DFT results

Compound, System, Method, Remark, Result
gaseous GeHFCl2, name: dichlorofluorogermane, PBE0-D3(BJ)//ωB97X-D3(BJ), not checked against measurements, adiabatic IP 11.24 eV; adiabatic electron affinity 1.34 eV; anion vertical detachment energy 3.24 eV
gaseous AlH(iBu), name: hydrido(isobutyl)aluminium, r2SCAN-D4//ωB97X-D3(BJ), -, adiabatic IP 6.22 eV
gaseous InCl2(NEt2), name: dichloro(diethylamido)indium, B2GP-PLYP-D3(BJ)//ωB97X-D3(BJ), not checked against measurements; the ion is at best metastable, adiabatic IP 7.79 eV
gaseous Al(iPr)Cl, name: chloro(isopropyl)aluminium, B2GP-PLYP-D3(BJ)//ωB97X-D3(BJ), -, adiabatic IP 6.73 eV
gaseous InH(NHMe), name: hydrido(methylamido)indium, ωB97M-V//ωB97X-D3(BJ), not checked against measurements, adiabatic IP 6.51 eV
gaseous InH2(py), name: dihydrido(pyridine)indium, ωB97M-V//ωB97X-D3(BJ), not checked against measurements, adiabatic IP 5.16 eV
gaseous VCl3(NHMe), name: trichloro(methylamido)vanadium, B2GP-PLYP-D3(BJ)//ωB97X-D3(BJ), not checked against measurements; the double hybrid and the other functionals disagree; spin-contaminated; the ion is at best metastable, adiabatic IP 7.09 eV
gaseous BMeF2, name: difluoro(methyl)borane, ωB97M-V//ωB97X-D3(BJ), a structure keeps a stray imaginary mode, adiabatic IP 11.74 eV
gaseous Me2SO2, name: dimethyl sulfone, r2SCAN-D4//ωB97X-D3(BJ), -, adiabatic IP 10.28 eV
gaseous Rh(CO)(NH3), name: ammine(carbonyl)rhodium, ωB97M-V//ωB97X-D3(BJ), not checked against measurements; a ground state's spin is unsure, adiabatic IP 6.77 eV
gaseous Se(NH2)(OiPr), name: amido(isopropoxo)selenium, B2GP-PLYP-D3(BJ)//ωB97X-D3(BJ), not checked against measurements; the ion is at best metastable, adiabatic IP 7.89 eV
gaseous GeClI, name: chloroiodogermylene, r2SCAN-D4//ωB97X-D3(BJ), not checked against measurements, adiabatic IP 9.30 eV; adiabatic electron affinity 1.75 eV
gaseous RuH2(CO), name: carbonyldihydridoruthenium, B2GP-PLYP-D3(BJ)//ωB97X-D3(BJ), not checked against measurements; a ground state's spin is unsure, adiabatic ionisation potential (AIP) for forming the rearranged cation 8.32 eV
gaseous IrBr2, name: iridium dibromide, CCSD(T)//ωB97X-D3(BJ), not checked against measurements; a ground state's spin is unsure, adiabatic IP 9.66 eV
gaseous ZnEt2, name: diethylzinc (DEZ), PBE0-D3(BJ)//ωB97X-D3(BJ), not checked against measurements, adiabatic IP 7.91 eV
gaseous c-C3F6, name: hexafluorocyclopropane, PBE0-D3(BJ)//ωB97X-D3(BJ), not checked against measurements, adiabatic ionisation potential (AIP) for forming the rearranged cation 9.87 eV; anion vertical detachment energy 1.98 eV
gaseous GeS, name: germanium monosulfide, PBE0-D3(BJ)//ωB97X-D3(BJ), not checked against measurements, adiabatic IP 9.86 eV; EA_vert 0.57 eV; adiabatic electron affinity 0.72 eV; anion vertical detachment energy 0.80 eV
gaseous Mo(CO)(PH3), name: carbonyl(phosphine)molybdenum, CCSD(T)//ωB97X-D3(BJ), not checked against measurements; a large triples correction; a ground state's spin is unsure; the neutral has a lower form, adiabatic IP 5.78 eV
gaseous GaHCl2, name: dichlorohydridogallium, PBE0-D3(BJ)//ωB97X-D3(BJ), not checked against measurements, adiabatic IP 10.75 eV; EA_vert 0.21 eV; adiabatic electron affinity 1.31 eV; anion vertical detachment energy 2.49 eV
gaseous BHI, name: hydridoiodoboron, PBE0-D3(BJ)//ωB97X-D3(BJ), -, adiabatic IP 7.42 eV
gaseous Mo(iPr)F4, name: tetrafluoro(isopropyl)molybdenum, ωB97M-V//ωB97X-D3(BJ), not checked against measurements; a ground state's spin is unsure; DFT may falsely share the charge between the ion's pieces, adiabatic ionization energy (cation is a weakly bound complex of fragments) 8.50 eV
gaseous PH2Cl, name: chlorophosphine, PBE0-D3(BJ)//ωB97X-D3(BJ), not checked against measurements, adiabatic IP 9.53 eV; adiabatic electron affinity 0.69 eV; anion vertical detachment energy 2.50 eV
gaseous Pd(O2CH), name: (formato)palladium, B2GP-PLYP-D3(BJ)//ωB97X-D3(BJ), not checked against measurements; spin-contaminated, adiabatic IP 9.19 eV
gaseous InCl3(AsH3), name: (arsine)trichloroindium, r2SCAN-D4//ωB97X-D3(BJ), not checked against measurements; DFT may falsely share the charge between the ion's pieces, adiabatic ionization energy (cation is a weakly bound complex of fragments) 9.42 eV
gaseous AlMeCl, name: chloro(methyl)aluminium, PBE0-D3(BJ)//ωB97X-D3(BJ), -, adiabatic IP 7.02 eV
gaseous Os(OH), name: hydroxoosmium, PBE0-D3(BJ)//ωB97X-D3(BJ), not checked against measurements, adiabatic IP 8.25 eV; EA_vert 0.90 eV; adiabatic electron affinity 1.07 eV; anion vertical detachment energy 1.44 eV
gaseous GeH(SiH3), name: hydrido(silyl)germanium, B2GP-PLYP-D3(BJ)//ωB97X-D3(BJ), not checked against measurements, adiabatic ionisation potential (AIP) for forming the rearranged cation 7.94 eV; EA_vert 1.41 eV; adiabatic electron affinity 1.53 eV; anion vertical detachment energy 1.61 eV
gaseous BOCl2, name: dichlorooxoboron, B2GP-PLYP-D3(BJ)//ωB97X-D3(BJ), not checked against measurements, adiabatic ionisation potential (AIP) for forming the rearranged cation 10.56 eV; EA_vert 3.59 eV; adiabatic electron affinity 4.16 eV; anion vertical detachment energy 4.77 eV
gaseous WSF, name: fluorosulfidotungsten, CCSD(T)//ωB97X-D3(BJ), not checked against measurements, adiabatic IP 8.47 eV; EA_vert 1.91 eV
gaseous Ge(SiCl3)Cl2, name: dichloro(trichlorosilyl)germanium, ωB97M-V//ωB97X-D3(BJ), not checked against measurements, adiabatic IP 7.73 eV
gaseous AlMeI, name: iodo(methyl)aluminium, B2GP-PLYP-D3(BJ)//ωB97X-D3(BJ), -, adiabatic IP 6.64 eV
gaseous C2F5Br, name: bromopentafluoroethane, r2SCAN-D4//ωB97X-D3(BJ), -, adiabatic IP 11.12 eV